Simulation summary

Q: What does PBEsol give for an Au1 Sn3(110) slab (space group P4/mmm, no. 123) (8.4 Å film)?
A: The surface energy γ is 0.53 J/m2.

Task: estimate the PBEsol result for O8 Si3 Ti1 (space group C222, no. 21).
Answer: ΔH_mix relative to TiO₂ (I41/amd) and SiO₂ (I41/amd) 48.86 meV per atom